First-principles data

Within r2SCAN, tetragonal BaCe₂ZnS₅ (#140) is found to have a hole effective mass in the ab plane of 20 mₑ.
cubic perovskite KCaCl₃ was studied in r²SCAN+rVV10, where its minimum Ca–Cl interatomic distance equals 2.66 Å and its minimum K–Cl interatomic distance equals 3.76 Å.
Within r²SCAN+rVV10, trigonal Cs₃Hg₂SnBr₉ (#164) is found to have a real part of the dielectric function at 633 nm of 1.8 and an imaginary part of the relative permittivity at 633 nm of 1.3.
triclinic ZnVP₂O₇ (#2) was studied in HSE06, where its computed minimum direct band gap equals 3.01 eV.